First-principles data

With HSE06 ΔSCF on r²SCAN+rVV10 geometries, we obtain for an F atom (bonded to Mo, and to Hf of the surface) of intact adsorbed MoF6 on OH-terminated m-HfO2(001) (7.6 bridging OH nm⁻²) (adsorption density 0.95 nm⁻²) (remark: its lab check passed, but had no case like this; at best metastable, as a reacted form is lower) a F 1s core-level binding energy (CLBE, from the surface's pre-adsorption vacuum level, aligned to one measured peak) of 690.07 eV.